With r2SCAN+rVV10, we obtain for a freestanding ZrO2 membrane with (100) faces and 6 cation layers, derived from the antipolar orthorhombic Pbca polymorph (Miller indices referred to a 10.1 × 5.3 × 5.1 Å cell, 1 HCl adsorbed per 27 Å² surface cell on each side) (remark: not checked against measurements) a mean cation Bader charge QB in cation layer 1 from the surface, averaged over the upper and lower faces of 2.63 e, a mean cation Bader charge QB in cation layer 2 from the surface, averaged over the upper and lower faces of 2.68 e and a mean cation Bader charge QB in cation layer 3 from the surface, averaged over the upper and lower faces of 2.68 e.

Calculations on a freestanding HfO2 membrane with (100) faces and 8 cation layers, derived from the polar oIII polymorph (Pca2_1) (P ∥ c, 2 H2O(ads) per face, 25 Å² cell) with r2SCAN+rVV10 (remark: not checked against measurements) yield a mean cation Bader charge QB in cation layer 1 from the surface, averaged over the upper and lower faces of 2.65 e, a mean cation Bader charge QB in cation layer 2 from the surface, averaged over the upper and lower faces of 2.66 e, a mean cation Bader charge QB in cation layer 3 from the surface, averaged over the upper and lower faces of 2.66 e and a mean cation Bader charge QB in cation layer 4 from the surface, averaged over the upper and lower faces of 2.66 e.

Calculations on a free-standing Hf0.5Zr0.5O2 slab (parent phase: monoclinic P21/c, orientation: (-111), cation layers: 5) (Hf/Zr alternating plane by plane, coverage of 4 added O (as peroxide) per 44 Å² on each face) with r2SCAN+rVV10 (remark: not checked against measurements) yield a ⟨q_Bader⟩ of cations in cation layer 1 (numbered from the higher-E_vac side) of 2.62 e, a ⟨q_Bader⟩ of cations in cation layer 2 (numbered from the higher-E_vac side) of 2.66 e, a ⟨q_Bader⟩ of cations in cation layer 3 (numbered from the higher-E_vac side) of 2.67 e, a ⟨q_Bader⟩ of cations in cation layer 4 (numbered from the higher-E_vac side) of 2.66 e and a ⟨q_Bader⟩ of cations in cation layer 5 (numbered from the higher-E_vac side) of 2.62 e.